Ni2ZrSiGe (P4/mmm, #123), periodic 2/2 multilayer by SevenNet-l3i5 (machine-learned potential) → shear modulus (Hill average) 42.45 GPa, Young's modulus (Hill average) 116.8 GPa, Poisson's ratio (Hill average) 0.376, longitudinal speed of sound in a polycrystal 5.485 km/s, transverse speed of sound in a polycrystal 2.448 km/s, elastic Debye temperature 337.2 K
CdAlPt4Ca4 (Pmmn, #59), periodic 2/2 multilayer by PET-OMAD-S (machine-learned potential) → shear modulus (Hill average) 33.82 GPa, Young's modulus (Hill average) 89.10 GPa, Poisson's ratio (Hill average) 0.317, longitudinal speed of sound in a polycrystal 3.873 km/s, transverse speed of sound in a polycrystal 2.004 km/s, elastic Debye temperature 241.0 K
Ir5Mn (Cmmm, #65) by MACE-MPA-0 (machine-learned potential) → shear modulus (Hill average) 195.9 GPa, Young's modulus (Hill average) 489.5 GPa, highest zone-centre vibration of the computed cell 205.0 cm⁻¹, Poisson's ratio (Hill average) 0.249, longitudinal speed of sound in a polycrystal 5.436 km/s, transverse speed of sound in a polycrystal 3.141 km/s
CoMnN2 (P-4m2, #115), periodic 1/1 multilayer by SevenNet-0 (machine-learned potential) → shear modulus (Hill average) 28.84 GPa, Young's modulus (Hill average) 83.21 GPa, Poisson's ratio (Hill average) 0.443, longitudinal speed of sound in a polycrystal 6.795 km/s, transverse speed of sound in a polycrystal 2.179 km/s, elastic Debye temperature 346.3 K